ordered Sn0.25Si0.75C in No. 215, -0.8% axial strain in the [111] direction; r2SCAN; hole mass (harmonic mean over directions) 0.592 m_e; energy relative to the unstrained cell 1.068 meV/atom; uniaxial stress, positive in tension -3.695 GPa